First-principles data

## Nb14RhW (Cmmm), neutral carbon interstitial defect, 32-site supercell
DFT (PBEsol) results
density of states within about 0.4 eV of the Fermi level: 0.917 states/eV per atom

## W4Al3InO16 (P-1)
r2SCAN meta-GGA results
density of states within about 0.4 eV of the Fermi level: 0.429 states/eV per atom
energy of mixing from WAlO4 and WInO4 in the I41/a structure: 28.05 meV/atom

## A15 Nb3Ge (Pm-3n)
r2SCAN+SOC results
density of states within about 0.4 eV of the Fermi level: 1.032 states/eV per atom

## GeSc3Te2 (C2/c)
SOGGA results
density of states within about 0.4 eV of the Fermi level: 0.410 states/eV per atom

## Ca2Ir4MnP3 (P-4m2), copper dopant on an iridium site (site 2 of 3), 25% Cu doping
r2SCAN meta-GGA results
remark: not the ground state
density of states within about 0.4 eV of the Fermi level: 0.541 states/eV per atom
spin polarisation near the Fermi level: 6.37 %
net spin moment of the cell: 3.518 μB
largest spin moment on one atom: 3.557 μB

## Cu5PdZn6 (C2/m)
DFT-LDA results
density of states within about 0.4 eV of the Fermi level: 0.282 states/eV per atom

## NiO8V3 (C2), neutral hydrogen interstitial defect, 24-site supercell
r2SCAN meta-GGA results
density of states within about 0.4 eV of the Fermi level: 0.295 states/eV per atom
spin polarisation near the Fermi level: 0.03 %
net spin moment of the cell: 4.912 μB
largest spin moment on one atom: 1.447 μB

## L21 AlNbRu2
DFT (PBEsol) results
density of states within about 0.4 eV of the Fermi level: 0.129 states/eV per atom

## InMg2Rh3 (P4/mmm)
v2-sregTM results
density of states within about 0.4 eV of the Fermi level: 0.451 states/eV per atom

## MgLaGa2Al (I-4m2), neutral La-on-Mg antisite, 25-atom cell
DFT (PBEsol) results
density of states within about 0.4 eV of the Fermi level: 0.495 states/eV per atom

## Co6Hf2Si6Zr (C2/m), neutral antisite cobalt on the silicon sublattice (site 1 of 3), 30-site supercell
HSE06 hybrid DFT results
density of states within about 0.4 eV of the Fermi level: 0.311 states/eV per atom

## As4Te3 (R-3m)
rVV10 results
remark: doubtful
density of states within about 0.4 eV of the Fermi level: 0.217 states/eV per atom

## NbW3S3Se5 (Pm), neutral Se vacancy (site 4 of 5), 24-atom cell
HSE06 hybrid DFT results
remark: doubtful: the average over energy may be far from the value at the Fermi level itself, and can even change the other way
density of states within about 0.4 eV of the Fermi level: 0.126 states/eV per atom

## 6R-Se2Ta
r2SCAN meta-GGA results
density of states within about 0.4 eV of the Fermi level: 0.528 states/eV per atom

## SrHfB2C2 (P-3m1)
LAK results
density of states within about 0.4 eV of the Fermi level: 0.177 states/eV per atom

## Ge7Si3C6 (Cm)
GFN1-xTB (tight binding) results
remark: doubtful: this method may have relaxed the cell to another structure than the given one
density of states within about 0.4 eV of the Fermi level: 0.201 states/eV per atom

## CrF6Rb2 (Fm-3m), neutral interstitial rubidium, 36-site supercell
r2SCAN meta-GGA results
density of states within about 0.4 eV of the Fermi level: 0.185 states/eV per atom
spin polarisation near the Fermi level: 100 %
net spin moment of the cell: 9 μB
largest spin moment on one atom: 2.059 μB

## Fe4GaGeIr2 (P-4m2), lead dopant on a gallium site, on 1 of 4 sublattice sites
r2SCAN meta-GGA results
density of states within about 0.4 eV of the Fermi level: 0.543 states/eV per atom
spin polarisation near the Fermi level: -27.27 %
largest spin moment on one atom: 3.037 μB

## FeCo2Ni2 (I4mm), Au substituting for Ni (next to 4 Fe and 8 Ni), 10% Au
mBEEF results
density of states within about 0.4 eV of the Fermi level: 0.799 states/eV per atom
spin polarisation near the Fermi level: -64.27 %
net spin moment of the cell: 38.39 μB
largest spin moment on one atom: 2.890 μB

## C2N5Zr7 (C2/m), neutral antisite nitrogen on the carbon sublattice, 42-site supercell
HSE06 hybrid DFT results
density of states within about 0.4 eV of the Fermi level: 0.245 states/eV per atom

## CrFe4Ir (F-43m), Pt substituting for Ir, 1 in 4
DFT (PBEsol) results
remark: doubtful
density of states within about 0.4 eV of the Fermi level: 0.888 states/eV per atom
spin polarisation near the Fermi level: 2.68 %
net spin moment of the cell: 21.98 μB
largest spin moment on one atom: 2.102 μB

## Hf3Si8Ti3W2 (Pm)
r2SCAN meta-GGA results
density of states within about 0.4 eV of the Fermi level: 0.483 states/eV per atom

## La3Y12Sc (P4/mmm), neutral Sc-on-La antisite (site 2 of 2), 32-atom cell
DFT (PBEsol) results
density of states within about 0.4 eV of the Fermi level: 1.578 states/eV per atom

## L12 Ni3Sn, iridium dopant on a nickel site, 8.33% Ir doping
r2SCAN+SOC results
density of states within about 0.4 eV of the Fermi level: 0.809 states/eV per atom

## C4SiTaTi2 (P3m1), germanium dopant on a carbon site (next to 3 Si and 1 Ta), on 1 of 16 sublattice sites
vdW-DF-cx results
density of states within about 0.4 eV of the Fermi level: 0.254 states/eV per atom

## Co7Ni5 (Pmm2), neutral cobalt vacancy (site 5 of 5), 36-site supercell
DFT (PBEsol) results
density of states within about 0.4 eV of the Fermi level: 1.167 states/eV per atom
spin polarisation near the Fermi level: -63.16 %
net spin moment of the cell: 42.87 μB
largest spin moment on one atom: 1.754 μB

## SnTe3 (P4/mmm)
WC results
density of states within about 0.4 eV of the Fermi level: 0.471 states/eV per atom

## ZrAuIn (P63mc), W substituting for Zr, 1 in 12
HSE12s results
density of states within about 0.4 eV of the Fermi level: 0.303 states/eV per atom

## MoTe8TiW2 (P3m1)
rVV10 results
density of states within about 0.4 eV of the Fermi level: 0.313 states/eV per atom

## Al3FeSi2 (Pbcn), zinc dopant on a silicon site, on 1 of 8 sublattice sites
HLE17 results
remark: doubtful: the average over energy may be far from the value at the Fermi level itself, and can even change the other way
density of states within about 0.4 eV of the Fermi level: 0.289 states/eV per atom

## SnIrPtO6 (Cm)
DFT-LDA results
density of states within about 0.4 eV of the Fermi level: 0.466 states/eV per atom
largest spin moment on one atom: 0.001 μB

## InLa2Pd4Si3 (P-4m2), gold dopant on a palladium site (site 3 of 3), on 1 of 16 sublattice sites
WC results
density of states within about 0.4 eV of the Fermi level: 0.568 states/eV per atom